crystal  symmetry  functional  remark  result
CdSiPBi  I212121  WC  doubtful: it includes the strain energy of another functional's geometry  formation energy 0.10 eV/atom
Al5Ni4Ti  P4/mmm, No. 123  PET-OMat-S (machine-learned potential)  -  elastic constant C44 119.7 GPa; Poisson's ratio (Hill average) 0.279; longitudinal speed of sound in a polycrystal 6.728 km/s; transverse speed of sound in a polycrystal 3.727 km/s; elastic Debye temperature 527.9 K
AsGa4N2P  Pm, No. 6  DFT-PBEsol  -  density of states within about 0.2 eV of the Fermi level 0.112 states/eV per atom
CaHf2O6Pb  Imm2, No. 44  DFT-PBEsol  -  formation energy -2.98 eV/atom